DFT results

crystal & case & method & remark & vibrational frequency in the harmonic approximation [cm-1] & fundamental frequency in the Morse oscillator model [cm-1] & harmonic frequency with H replaced by D [cm-1] \\
\hline
α-cristobalite SiO2(101) with 4.9 single silanols per nm² & band of the O-H stretch of OH bonded to Si and Zr (one mode per cell) at the reacting site before the step Zr-O-H* + HfCl4 → Zr-O-HfCl3* + HCl (earlier: ZrCl4 binds at O-H and loses Cl as HCl, then H2O replaces the grafted group's Cl with OH, releasing HCl (three times)), 1.6 nm² cell & r2SCAN+rVV10 & such values missed their lab check in r2SCAN+rVV10 & 3702 & 3511 & 2694 \\